DFT results

Q: What does DFT-PBE give for a (010)-oriented surface of orthorhombic FeCoB₂ [Pmc2₁] (7.9 Å thick film)?
A: The work function is 4.58 eV.

Q: What does DFT-PBEsol give for the (100) surface of TiO2-II [Pbcn] (6.8 Å film)?
A: The electron affinity is 5.26 eV.
In the lab, TiO2 (rutile, P42/mnm) shows an electron affinity of 4 eV (single crystal, derived from Au barrier height, assuming effective mass 9 m0, Au Schottky barrier).

Q: What does revPBE give for an antimony dopant on a tin site (site 2 of 2) in rhombohedral SnGeSi₃ [R3m] (substitution level 1/6) (remark: doubtful: it includes the strain energy of another functional's geometry)?
A: The substitution energy is 0.58 eV.

Q: What does DFT-r2SCAN give for triclinic Na₇Al₃O₈ [P1̄]?
A: The formation energy is -2.37 eV per atom.

Q: What does DFT-PBEsol give for a platinum dopant on a lithium site (3-fold site) in rhombohedral Li₂HfWO₆ [R3] (substitution level 1/8)?
A: The net spin moment of the cell is 1 μB and the largest spin moment on one atom is 0.722 μB.

Q: What does DFT-PBE give for a (112̄0)-oriented surface of rhombohedral SnPbSi₆ [R3m] (4.1 Å thick film)?
A: The work function is 4.73 eV.

Q: What does DFT-PBEsol give for a neutral zirconium-on-vanadium antisite in trigonal Zr₂VN₃ [P3̄m1] (24-atom supercell) (remark: doubtful)?
A: The mean outward shift of the defect site's first shell of neighbours is 0.066 Å and the largest shift of a host atom is 0.069 Å.

Q: What does DFT-PBE give for monoclinic Ni₂PAsS₂ [P2₁]?
A: The lowest optical phonon at the zone centre (negative if imaginary) is 124.7 cm⁻¹.

Task: estimate the DFT-PBEsol result for a (110)-oriented surface of coloradoite (HgTe) (13.8 Å thick film).
Answer: mean distance to the nearest neighbour 2.772 Å, distance between the film's outermost nuclei 11.99 Å and shortest distance between two atoms 2.755 Å

Q: What does DFT (LDA) give for an atomically thin sheet of rhombohedral ScSbSe₂Te [R3m] (N = 2 layers) (remark: doubtful)?
A: The work function is 5.75 eV.

Task: estimate the DFT-r2SCAN result for a sheet of WVSeS3.
Answer: formation energy -0.87 eV per atom

Q: What does DFT-r2SCAN give for a silicon dopant on an aluminum site in rhombohedral AlN [R3m] (1-in-16 doping, with +2.25% equibiaxial strain parallel to (111))?
A: The computed widest gap near the Fermi level is 3.650 eV and the computed gap between filled and empty levels is 0.000 eV.
When undoped AlN (hexagonal) is measured, the band gap is 6.2 eV (300 K, direct).

Task: estimate the DFT-PBE result for a (010) film of TiSi (about 8 Å thick).
Answer: lattice constant a 3.655 Å, lattice constant b 3.810 Å, mean distance to the nearest neighbour 2.641 Å and height between the outermost atoms 6.266 Å

Q: What does PET-OMat-S (machine-learned potential) give for monoclinic SnGe₂SeTe₂ [Cm]?
A: The shear modulus (Hill average) is 15.79 GPa, the Young's modulus (Hill average) is 40.16 GPa, the Poisson's ratio (Hill average) is 0.272, the longitudinal speed of sound in a polycrystal is 2.943 km/s, the transverse speed of sound in a polycrystal is 1.648 km/s and the elastic Debye temperature is 178.8 K.

Q: What does DFT-r2SCAN give for a carbon dopant on a boron site (site 2 of 3) in orthorhombic ThTiB₄ [Cmmm] (6.25% C doping)?
A: The lattice constant a is 7.514 Å, the lattice constant b is 9.667 Å, the lattice constant c is 3.726 Å, the mean distance from the doped site to its 3 nearest neighbours is 1.870 Å and the change in volume per atom is -1.321 %.

Q: What does rev-vdW-DF2 give for a neutral molybdenum-on-tantalum antisite in hexagonal MoTaTe₄ [P6̄m2] (pure-element reservoirs, 24-atom supercell) (remark: doubtful: the cells may differ in a second way, such as a distortion that only some of them made, so their differences needn't come from the stated change)?
A: The formation energy is 0.07 eV.